Calculated properties

* CsRbBiTlCl6 (F-43m): PET-MAD-S 1.6 (machine-learned potential) (remark: without LO-TO splitting) ω_max(Γ) 273 cm-1
* Ga5AlN6 (P31m), uniaxial strain ∥ [11-20]: -2%: HSE06@PBE calculated minimum vertical band gap 3.305 eV